First-principles data

- CH3OH* → CH3O* + H* step on the (10-15) facet of Ru precovered with 0.6 p-cymene per nm², 1.69 nm² cell, cymene: p-cymene: r²SCAN+rVV10//rev-vdW-DF2 (remark: the same calculation in rev-vdW-DF2 missed its lab check on clean surfaces' barriers; the search may have missed a lower arrangement of the layer; any barrier to entering the layer is left out) energy of the transition state relative to the gas-phase reactant -0.48 eV
- reaction SiCl4* → SiCl3* + Cl* on Si-terminated PtSi(011) (axes b < a < c) precovered with 3.8 CH3 per nm², A = 1.58 nm²: RPBE//rev-vdW-DF2 (remark: the saddle is mainly another motion than the bond's breaking) energy of the transition state relative to the gas-phase reactant 1.10 eV
- CO loss from RhCl(CO)2* to give RhCl(CO)* and CO* on Rh(211) with a pre-existing adlayer of 7.5 CO per nm², A = 1.07 nm²: optB88-vdW//rev-vdW-DF2 (remark: the same calculation in rev-vdW-DF2 missed its lab check on clean surfaces' barriers; the saddle has no imaginary mode on a rigid slab; any barrier to entering the layer is left out; the saddle is mainly another motion than the bond's breaking) energy of the transition state relative to the gas-phase reactant -3.22 eV
- Cu(acac)2* → Cu(CH3C(O)CHC(CH2)O)(acac)* + H* on Al-terminated θ-CuAl2(001) with 2.7 CH3CH(CH2)CH3 nm⁻² preadsorbed, 1.83 nm² cell, acac: acetylacetonate: rev-vdW-DF2 (remark: this method missed its lab check on clean surfaces' barriers; the surface itself rearranges; the layer rearranges into a higher form than its reference, and a lower one may exist; the search may have missed a lower arrangement of the layer) energy of the transition state relative to the gas-phase reactant -3.44 eV
- reaction IrCp(CO)2* → Ir(cyclo[CCHCHCHCH])(CO)2* + H* on Ir(111) precovered with 5.0 O per nm², A = 1.61 nm²: RPBE//rev-vdW-DF2 energy of the transition state relative to the gas-phase reactant 0.12 eV, energy of the transition state less that on the clean surface, both relative to the gas 0.80 eV
- the reaction Ni(CH2CHCH2)2* → Ni(CH2CHCH2)(CH2CHCH)* + H* on Al/Ni-terminated NiAl(110) precovered with 22.4 Ni per nm², 0.94 nm² cell: optB88-vdW//rev-vdW-DF2 (remark: the same calculation in rev-vdW-DF2 missed its lab check on clean surfaces' barriers; the surface itself rearranges) energy of the transition state relative to the gas-phase reactant -2.49 eV
- the reaction Si3H8* → SiH3SiHSiH3* + H* on Si-terminated C54-TiSi2(111) precovered with 3.9 (Cp) per nm², 1.82 nm² cell: rev-vdW-DF2 (remark: this method missed its lab check on clean surfaces' barriers; the layer has a lower arrangement that the search missed; the surface itself rearranges; the layer rearranges into a higher form than its reference, and a lower one may exist; the barrier may be too low, as DFT didn't follow the whole path) energy of the transition state relative to the gas-phase reactant 1.63 eV
- N₂H₄* dissociation to 2 NH₂* on Mo(110) pre-covered with 6.2 I atoms/nm², surface cell area 1.12 nm²: RPBE//rev-vdW-DF2 (remark: any barrier to entering the layer is left out; only an estimate, as no saddle converged) energy of the transition state relative to the gas-phase reactant 0.78 eV
- Cl elimination from adsorbed SiHCl3 to adsorbed SiHCl2 on Si-terminated CoSi2(111) already carrying 9.0 Cl/nm², A = 1.12 nm²: RPBE//rev-vdW-DF2 (remark: the barrier may be too high, as the path starts above the reactants' lowest state; the saddle has no imaginary mode on a rigid slab; may include a further rebuilding of the surface; the saddle is mainly another motion than the bond's breaking) energy of the transition state relative to the gas-phase reactant 5.33 eV, energy of the transition state less that on the clean surface, both relative to the gas 3.79 eV
- reaction Ni(iPr-amd)2* → Ni(iPr-amd)* + iPr-amd* on Ni/Si-terminated NiSi(111) precovered with 3.9 Cl per nm², 1.54 nm² cell, iPr-amd: N,N'-diisopropylacetamidinate: RPBE//rev-vdW-DF2 (remark: the saddle has no imaginary mode on a rigid slab; the layer rearranges into a higher form than its reference, and a lower one may exist; the search may have missed a lower arrangement of the layer) energy of the transition state relative to the gas-phase reactant 2.80 eV
- cleavage of WOCl4* into WCl4* + O* on a tetragonal WSi2(112) slab terminated by Si and pre-covered by 4.8 CH3 per nm², A = 1.24 nm²: r²SCAN+rVV10//rev-vdW-DF2 (remark: the same calculation in rev-vdW-DF2 missed its lab check on clean surfaces' barriers) energy of the transition state relative to the gas-phase reactant 0.18 eV
- the reaction AlH3(N(CH3)3)* → AlH3* + N(CH3)3* on Al/Sc-terminated Al3Sc(111) precovered with 2.5 Me-amd per nm², 2.03 nm² cell, Me-amd: N,N'-dimethylacetamidinate: rev-vdW-DF2 (remark: this method missed its lab check on clean surfaces' barriers; the layer rearranges into a higher form than its reference, and a lower one may exist; only an estimate, as no saddle converged) energy of the transition state relative to the gas-phase reactant -0.55 eV
- the reaction AlH3(N(CH3)3)* → AlH2(N(CH3)3)* + H* on Al-terminated Al3Ti(110) precovered with 3.6 N(CH3)2 per nm², 1.4 nm² cell: r²SCAN+rVV10//rev-vdW-DF2 (remark: the same calculation in rev-vdW-DF2 missed its lab check on clean surfaces' barriers; the layer rearranges into a higher form than its reference, and a lower one may exist; any barrier to entering the layer is left out) energy of the transition state relative to the gas-phase reactant -0.27 eV
- reaction Al(CH3)2Cl* → Al(CH3)2* + Cl* on Al-terminated RuAl(100) precovered with 2.5 (EtCp) per nm², A = 1.61 nm²: RPBE//rev-vdW-DF2 (remark: the saddle has no imaginary mode on a rigid slab; the layer rearranges into a higher form than its reference, and a lower one may exist; the search may have missed a lower arrangement of the layer; any barrier to entering the layer is left out; the top lies below the separated reactants or products) energy of the transition state relative to the gas-phase reactant 0.92 eV
- the reaction HI* → H* + I* on Si-terminated NiSi2(111) precovered with 6.9 I per nm², 1.15 nm² cell: r²SCAN+rVV10//rev-vdW-DF2 (remark: the same calculation in rev-vdW-DF2 missed its lab check on clean surfaces' barriers; any barrier to entering the layer is left out) energy of the transition state relative to the gas-phase reactant 0.15 eV